Simulation summary

monoclinic CuAgC in P2/m, no. 10
functional: r2SCAN
ΔH_f: 0.10 eV/atom

BeGeO3 in Cmcm
functional: r2SCAN
ΔH_f: -2.08 eV/atom

monoclinic FeInMoO6 in P2_1, no. 4
functional: HSE06
ΔH_f: -1.73 eV/atom

orthorhombic Ti2SiN4 in Cmmm, no. 65
functional: r2SCAN
ΔH_f: -1.47 eV/atom

monoclinic AgSi3As5 in P2_1/m, no. 11
functional: r2SCAN+rVV10
ΔH_f: -0.01 eV/atom

orthorhombic MgSi2P2S2 in Fdd2, no. 43
functional: r2SCAN
ΔH_f: -0.72 eV/atom

orthorhombic Y2MgTe4 in C222, no. 21, non-spin-polarized
functional: r2SCAN+rVV10
ΔH_f: -1.48 eV/atom

trigonal Mg2Sc2O5 in P-3, no. 147
functional: r2SCAN
ΔH_f: -3.40 eV/atom

monoclinic Te2S in Pm, no. 6
functional: r2SCAN+rVV10
ΔH_f: 0.06 eV/atom

Gd2IrO5 in Pnma
functional: r2SCAN
ΔH_f: -2.53 eV/atom

hexagonal Co2Pd3Ge3 in P6_3/mcm, no. 193
functional: r2SCAN
ΔH_f: -0.24 eV/atom

monoclinic NiGaF5 in P2_1/c, no. 14
functional: r2SCAN+U
ΔH_f: -2.61 eV/atom